{"compound": "amorphous SiO2 with 4.1 OH nm⁻² after the reaction O-H* + WCl5 → O-WCl4* + HCl", "system": "H2 adsorbed, 1.45 nm² cell, gas at 10 Pa", "method": "transition-state theory on rev-vdW-DF2//r2SCAN+rVV10", "remark": "not checked against measurements; one patch of a glass that a learned potential made; the precursor's own reaction is doubtful; the slab has a lower form", "log10(equilibrium coverage) of the molecularly adsorbed species at 250 °C, as a fraction of sites and with reactions neglected": -7.5}